Computed values

formula  theory  breaking C–C bond length in the transition state [Å]  magnitude of the imaginary vibrational wavenumber at the saddle point, slab kept rigid [cm^-1]  net Bader charge of the adsorbate at the transition state [e]  zero-point energy contribution to the forward activation barrier [eV]
elementary step OC(O)CC(O)O* + * → CC(O)O* + CO2* on Pt(111)  rev-vdW-DF2  2.02  578  -0.79  -0.07